Computed values

crystal & symmetry & theory & remark & formation energy from the elements [eV atom⁻¹] \\
\hline
Pd₂PtFe₃ & Pmmm & r2SCAN & doubtful: it includes the strain energy of another functional's geometry & -0.19 \\
HgAu₂SiSTe₂Se & Cm & PBEsol+D3 & doubtful: it includes the strain energy of another functional's geometry & -0.09 \\
Sc2Pd3Au4 & C2/m & r2SCAN & - & -0.71 \\
InMo₄CrV₆ & Imm2 & HSE06 & - & 0.02 \\
MoTi₂ZrGe₈ & C222 & r2SCAN & - & -0.33 \\
Y₄CBiSb & Cmcm & r2SCAN & - & -0.93 \\
YLaBC₂ & I4mm & WC & doubtful: it includes the strain energy of another functional's geometry & -0.37 \\
In₂AuYb & Cmcm & PBEsol & doubtful: two programs disagree under PBEsol & -0.56 \\